Calculated properties

formula  space group  case  functional  result
HfZr$_7$Pt$_2$Cu$_2$  Cm, no. 8  -  DFT-PBEsol  DOS within ~0.4 eV of E$_F$ 0.747 states/eV per atom
Ga3Al2P2As3  C2  Ge substituting for Ga (next to 2 As and 2 P), 16.7% Ge  DFT (r2SCAN)  length of lattice vector a 12.59 Å; b 5.596 Å; cell parameter along the c axis 8.876 Å; mean distance between the dopant and its 4 nearest neighbours 2.475 Å; ΔV$_{atom}$/V$_{atom}$ 1.074 %